Calculated properties

| compound | system | method | strain-induced change in total energy [meV per atom] | uniaxial stress (tension positive) [GPa] |
|---|---|---|---|---|
| stannite-type CZTS | uniaxial [110] strain of +2.25%, laterally clamped | BEEF-vdW | 3.283 | 2.347 |